formula  symmetry  case  method  remark  result
tritin tetroxide  P42/mbc  at 300 kelvin  r2SCAN meta-GGA  -  single-grain lattice thermal conductivity κ_l (a axis, 100 nm grain) 2.8 W m⁻¹ K⁻¹; κ_L ∥ b (within one 100 nm grain) 2.8 W m⁻¹ K⁻¹; lattice contribution to the thermal conductivity along c within one grain of size 100 nm 6.0 W m⁻¹ K⁻¹
NASICON-type silver titanium phosphate  -  -  r2SCAN meta-GGA  -  formation energy from the elements -2.58 eV per atom
CaBiS2F  P4/nmm  -  r2SCAN and r2SCAN+rVV10  -  highest polar longitudinal optical phonon frequency 426 1/cm
MgPd2PtO6  Cmmm  -  r2SCAN + spin-orbit coupling  The undoped crystal's own electrons and holes change the coefficient by 10 μV/K or more up to 10²⁰ per cm³ at 300 K, up to 10²⁰ at 600 K and up to 10²¹ at 900 K, and the second set's often at heavier doping and lower temperature too. Those values hang on the gap, and on giving electrons and holes the same relaxation time. r2SCAN usually makes a gap too narrow. HSE06 gives these bands a gap of 0.32 eV  intrinsic electron or hole concentration at 300 K 5.3e+19 per cm³; intrinsic electron or hole concentration at 600 K 2.4e+20 per cm³; intrinsic electron or hole concentration at 900 K 4.9e+20 per cm³